Computed values

optPBE-vdW predicts that a (11-20) film of Ge3C (about 7 Å thick ({110} on the underlying cubic axes)) has a WF of 4.61 eV.